Simulation summary

With GGA-PBEsol, we obtain for the point defect Zn_Li in orthorhombic K2LiSb (Cmcm) (1/8 substitution) a calculated largest gap near E_F of 0.765 eV and a calculated HOMO-LUMO gap of 0.000 eV.

Calculations on monoclinic ScIn3S6 (010) (P2_1/m) (3.8 Å thick film) with HISS yield a calculated lowest direct band-gap energy E_dir of 3.110 eV.

With GFN1-xTB (tight binding), we obtain for the point defect As_S (site 2 of 2) in trigonal TaW3S2Se6 (P3m1) (1/6 substitution) a N(E) within ~0.4 eV of E_F of 0.436 states/eV per atom.

Calculations on the point defect Zn_Tl in hexagonal TlBr (P6_3/mmc) (1/18 substitution) with r²SCAN yield a unit cell dimension a of 4.501 Å, a unit-cell edge length c of 8.452 Å, an average of the 6 shortest interatomic distances from the doping site of 2.819 Å and a relative variation of the volume per atom of -0.022 %.

Calculations on a freestanding sheet of rhombohedral TiSn2S6 (R-3) (1-layer-thick film) with HSE06+D3 yield an average nearest-neighbor distance of 2.478 Å, a vertical distance between the top and bottom atoms of 2.859 Å and a unit cell dimension a of 6.217 Å.

With r²SCAN, we obtain for the (110) surface of CaMgLa2 (P4/mmm) (5.7 Å film) (remark: doubtful) a N(E) within ~0.2 eV of E_F of 1.008 states/eV per atom.

Calculations on the point defect Sn_Al in trigonal Mg2Al2Se5 (P-3m1) (1/8 substitution) with DFT-LDA (remark: doubtful: it includes the strain energy of another functional's geometry) yield a substitution energy of 2.05 eV.

With r²SCAN, we obtain for monoclinic BeHg3Zn2Te6 (Cm) a unit cell dimension a of 16.37 Å, a b-axis length of 4.397 Å and a unit-cell edge length c of 10.66 Å.

Calculations on monoclinic Ca2RuRhO6 (C2/m) with SevenNet-0 (machine-learned potential) yield a Hill-averaged shear modulus G_H of 58.26 GPa, a Young's modulus (Voigt–Reuss–Hill average) of 153.6 GPa, a VRH Poisson's ratio of 0.318, a v_L (polycrystal) of 6.311 km/s, a polycrystalline shear wave velocity of 3.258 km/s and a θ_D from elastic constants of 481.1 K.

Calculations on the point defect V_C^{0} in orthorhombic YbNiC2 (Amm2) (32-site supercell, all Δμ = 0 relative to the elemental phases) with GAM (remark: doubtful: it includes the strain energy of another functional's geometry) yield a formation enthalpy of 1.82 eV.

Calculations on a sheet of SnCl2 (C2/m) (1 layer) with optB86b-vdW yield a calculated E_g of 2.26 eV. When bulk SnCl2 (Pnma) is measured, the band gap is 3.9 eV.

With HSE, we obtain for the point defect Mg_Ti in α2-Ti3Al (1/18 substitution) (remark: doubtful: it includes the strain energy of another functional's geometry) a substitution energy of 0.96 eV.